ωB97M-V//r²SCAN+rVV10 run on amorphous Al2O3 with 7.2 OH per 100 Å² of surface, reaction C4H12NOSi* + H2 → C4H13NOSi + H* at a full inhibitor layer of bis(dimethylamino)dimethylsilane (bound by SiMe2(NMe2)2 + H* → SiC4H12N* + C2H7N; 1.8 per nm²), lateral cell area: 1.11 nm² (remark: r2SCAN+rVV10 missed its lab check on layers' densities and losses; an unconfirmed saddle; one patch of a glass that a learned potential made; the slab has a lower form) finished: activation barrier (from the adsorbed state) = 1.90 eV, transition-state energy (relative to the separated reactants) = 1.75 eV
optB88-vdW//r²SCAN+rVV10 run on amorphous SiO2 with 4.1 OH per nm², reaction O-H* + WF6 → O-WF5* + HF, 1.45 nm² cell (remark: r2SCAN+rVV10 missed its lab check on barriers; one patch of a glass that a learned potential made; the slab has a lower form) finished: activation barrier (from the adsorbed state) = 0.76 eV, transition-state energy (relative to the separated reactants) = 0.11 eV
r²SCAN+rVV10 run on hydroxylated β-Ga2O3(010), with 5.8 terminal OH and 5.8 bridging OH per nm², reaction O-H* + SnI4 → O-SnI3* + HI (first ligand exchange), 1.37 nm² cell (remark: this method missed its lab check on barriers; a higher saddle may lie on the way) finished: activation barrier (from an intermediate) = 0.95 eV, transition-state energy (relative to the separated reactants) = -0.58 eV, reverse barrier (from an intermediate) = 0.91 eV, overall barrier (largest rise from any state to a later one, desorption included) = 1.37 eV
RPBE//r²SCAN+rVV10 run on adsorbate-free TiN(100), reaction ZnEt2 → ZnEt* + Et* (dissociative adsorption), 1.16 nm² slab cell (remark: r2SCAN+rVV10 missed its lab check on barriers) finished: activation barrier (from the adsorbed state) = 1.10 eV, transition-state energy (relative to the separated reactants) = 1.44 eV, reverse barrier = 0.31 eV, overall barrier (largest rise from any state to a later one) = 1.44 eV
ωB97M-V//r²SCAN+rVV10 run on mixed OH- and H-terminated Ge(100)-(2×1), one of each on every dimer, OH all on one side of the dimer row, reaction O-H* + ZrCl4 → O-ZrCl3* + HCl (first ligand exchange), 1.28 nm² slab cell (remark: r2SCAN+rVV10 missed its lab check on barriers) finished: activation barrier (from the adsorbed state) = 0.95 eV, transition-state energy (relative to the separated reactants) = -0.89 eV, reverse barrier (from the adsorbed products) = 0.09 eV, overall barrier (largest rise from any state to a later one, desorption included) = 0.95 eV
HSE06-D3(BJ)//r²SCAN+rVV10 with a ωB97M-V cluster correction run on otherwise H-covered Si0.25Ge0.75(001)-2×1, reaction SiHCl3(g) → SiHCl2* + Cl* (dissociative adsorption) at the two atoms of one dimer (bare Si and bare Si), 2.51 nm² cell (remark: r2SCAN+rVV10 missed its lab check on barriers; one random arrangement of the alloy) finished: activation barrier (from the adsorbed state) = 0.25 eV, transition-state energy (relative to the separated reactants) = -0.27 eV, reverse barrier = 2.24 eV, overall barrier (largest rise from any state to a later one) = 0.25 eV
HSE06-D3(BJ)//r²SCAN+rVV10 with a CCSD(T) cluster correction run on H-covered Si(110) surface, apart from the reacting sites, reaction Br* + H* → HBr(g) (recombinative desorption) at two bonded surface atoms (Si-Br and Si-H), 1.25 nm² slab cell (remark: r2SCAN+rVV10 missed its lab check on barriers; the saddle may be that of another motion) finished: activation barrier = 3.01 eV, reverse barrier (from the adsorbed products) = 0.01 eV, overall barrier (largest rise from any state to a later one, desorption included) = 3.17 eV
HSE06-D3(BJ)//r²SCAN+rVV10 run on amorphous HfO2 with 6.7 OH per 100 Å² of surface, reaction MoCl5 → MoCl4* + Cl* at a full inhibitor layer of aniline (bound by aniline + OH* → C6H6N* + H2O; 4.2 per nm²), lateral cell area: 1.19 nm² (remark: not checked against measurements; an unconfirmed saddle; one patch of a glass that a learned potential made; the adsorbed precursor is ionized, so this holds only at about one per cell) finished: activation barrier (from the adsorbed state) = 1.54 eV
r²SCAN+rVV10 run on otherwise clean Si0.75Ge0.25(001)-2×1, strained to the lattice of Si (−1.0%), reaction H* + H* → H2(g) (recombinative desorption) at neighbouring atoms of two dimers in one row (Si-H and Ge-H), 2.36 nm² cell (remark: this method missed its lab check on barriers; one random arrangement of the alloy) finished: activation barrier = 1.66 eV, reverse barrier (from the adsorbed products) = 0.41 eV
rev-vdW-DF2//r²SCAN+rVV10 run on clean tungsten (110) surface, reaction Ru(EtCp)(NC4H4) → C11H12NRu* + H* (by C-H scission; Ru(EtCp)(NC4H4) = (ethylcyclopentadienyl)(pyrrolyl)ruthenium), lateral cell area: 1.13 nm² (remark: r2SCAN+rVV10 missed its lab check on barriers; crowded by its periodic images; the adsorbed molecule has a nearly broken bond) finished: activation barrier (from the adsorbed state) = 1.32 eV
ωB97M-V//r²SCAN+rVV10 run on Si(001)-(2×1):H surface, apart from the reacting sites, reaction SiCl3* + H* → SiCl2* + HCl(g) (elimination from an adsorbed fragment; the group's Cl leaves with the other site's H, and its Si atom bonds to that site) at the two atoms of one dimer (Ge-SiCl3 and Ge-H), 2.36 nm² slab cell (remark: not checked against measurements) finished: activation barrier = 3.16 eV, reverse barrier (from the adsorbed products) = 1.05 eV
rev-vdW-DF2//r²SCAN+rVV10 run on F-covered Ir(111) (3.9 F atoms per nm² on the terrace), etch step *IrF + *F → IrF2(g) (the Ir is an adatom, and takes F from the terrace), lateral cell area of 1.02 nm² (remark: not checked against measurements; a higher saddle may lie on the way; a structure isn't fully relaxed) finished: activation barrier = 0.64 eV